Computed values

Si-site C neighboring a Si vacancy in β-silicon nitride (charge 0, spin 1, about C1 symmetry, nucleus: N with 2 Si at 1.63 to 1.64 Å, 2.97 Å from the atom with the most spin) was studied in PBEsol on HSE06 geometries (remark: the ground state is unsure), where its ¹⁴N isotropic hyperfine coupling constant equals 8.12 MHz, its ¹⁴N dipolar HFCC A_dip (A∥ = A_iso + 2A_dip) equals 3.44 MHz, its ¹⁴N nuclear quadrupole coupling constant equals -1.16 MHz and its local spin population from Voronoi analysis equals 0.158 electrons.